Crystal	System	Theory	Highest Hirshfeld spin population on one lone H on the central B	Hirshfeld spin population on the tetrahydrofuran ligand
gaseous BH3(thf)⁺	doublet, cation of: trihydrido(tetrahydrofuran)boron	ωB97X-D3(BJ)	0.25	0.11